First-principles data

Compound & System & Functional & Remark & Stable charge across the gap of amorphous In3GaZn2O8 [e] \\
\hline
an O vacancy with added NH near the interface of amorphous Al2O3 on amorphous In3GaZn2O8 & 0.4 Å into the amorphous Al2O3 from interface 1 & HISS & one site in one model; shallow levels aren't counted & 0.00 \\